Simulation summary

| formula | symmetry | system | theory | binding energy from the Fermi level [eV] |
|---|---|---|---|---|
| Al8 Mo3 | #12 | Al 2p3/2 XPS peak | HSE06 | 72.33 |